LaOY₃ in P4/mmm was studied in DFT-PBEsol, where its transverse elastic wave velocity in the polycrystal equals 2.477 km s⁻¹ and its Debye temperature ΘD from the average sound velocity equals 283.1 K. Pb₃SSeTe in C2/m was studied in PET-OMat-S (machine-learned potential), where its transverse elastic wave velocity in the polycrystal equals 1.715 km s⁻¹ and its Debye temperature ΘD from the average sound velocity equals 181.6 K. AgCuGeS₄Zn in I-4 was studied in PET-MAD-S 1.6 (machine-learned potential), where its transverse elastic wave velocity in the polycrystal equals 2.312 km s⁻¹ and its Debye temperature ΘD from the average sound velocity equals 285.0 K. Within PET-OMat-S (machine-learned potential), ordered TiTa₀.₅Nb₀.₅Cu₄ in C2/m is found to have a transverse elastic wave velocity in the polycrystal of 2.784 km s⁻¹ and a Debye temperature ΘD from the average sound velocity of 388.5 K. B₃CFe₈ in P422 was studied in DFT-PBEsol, where its transverse elastic wave velocity in the polycrystal equals 4.275 km s⁻¹ and its Debye temperature ΘD from the average sound velocity equals 692.2 K. Within PET-OMat-S (machine-learned potential), CaMg₂PdPt in Cmcm is found to have a transverse elastic wave velocity in the polycrystal of 1.873 km s⁻¹ and a Debye temperature ΘD from the average sound velocity of 226.8 K. ordered NaSe₀.₇₅S₀.₂₅ in P3m1 was studied in PET-OMat-S (machine-learned potential), where its transverse elastic wave velocity in the polycrystal equals 1.972 km s⁻¹ and its Debye temperature ΘD from the average sound velocity equals 223.3 K. Within PET-MAD-S 1.6 (machine-learned potential), ordered InTe₀.₂₅S₀.₇₅ in Pm is found to have a transverse elastic wave velocity in the polycrystal of 1.830 km s⁻¹ and a Debye temperature ΘD from the average sound velocity of 201.4 K. Within DFT-PBEsol, Br₄HgPbTl₂ in C2/m is found to have a transverse elastic wave velocity in the polycrystal of 0.997 km s⁻¹ and a Debye temperature ΘD from the average sound velocity of 104.3 K. ordered Ta₀.₅Nb₁.₅Ru in Amm2 was studied in MACE-MPA-0 (machine-learned potential), where its transverse elastic wave velocity in the polycrystal equals 2.370 km s⁻¹ and its Debye temperature ΘD from the average sound velocity equals 312.2 K. AsI₃Zn₃ in Pm was studied in DFT-PBEsol, where its transverse elastic wave velocity in the polycrystal equals 1.653 km s⁻¹ and its Debye temperature ΘD from the average sound velocity equals 175.9 K. Within DFT-PBEsol, K₄PdPtS₄ in Cm is found to have a transverse elastic wave velocity in the polycrystal of 1.945 km s⁻¹ and a Debye temperature ΘD from the average sound velocity of 223.8 K. Zn3TeO2 in Cmc21 was studied in PET-MAD-S 1.6 (machine-learned potential), where its transverse elastic wave velocity in the polycrystal equals 2.232 km s⁻¹ and its Debye temperature ΘD from the average sound velocity equals 298.3 K. AgAl₂LiSe₃Te in P1 was studied in DFT-PBEsol, where its transverse elastic wave velocity in the polycrystal equals 1.961 km s⁻¹ and its Debye temperature ΘD from the average sound velocity equals 224.4 K. Al6AsN5 in P31m was studied in DFT-PBEsol, where its transverse elastic wave velocity in the polycrystal equals 5.126 km s⁻¹ and its Debye temperature ΘD from the average sound velocity equals 742.5 K. GaAl3N3P in Cm was studied in DFT-PBEsol, where its transverse elastic wave velocity in the polycrystal equals 4.522 km s⁻¹ and its Debye temperature ΘD from the average sound velocity equals 640.3 K.